When tetragonal Ag1 Mg2 Sc3 in #123 is calculated with hybrid DFT (HSE06), the calculated band gap is 0.0 eV.
When α-Sr2CrO4(001) surface (6.3 Å film) is calculated with DFT-PBEsol, the density of states within about 0.2 eV of the Fermi level is 0.423 states/eV per atom, the spin polarisation near the Fermi level is 92.26 % and the largest spin moment on one atom is 1.486 μB.
When a neutral Se monovacancy (site 3 of 3) in rhombohedral Ca4 Mg1 Se5 in #166 (40-atom cell, from the pure elements) is calculated with r2SCAN+D3(BJ)-ATM+SOC (remark: doubtful: it includes the strain energy of another functional's geometry), the formation energy is 5.0 eV.
We ran DFT (r2SCAN) on monoclinic Ca3 Ge8 Mg1 O20 in #6 and found that its volume is 11 Å³/atom.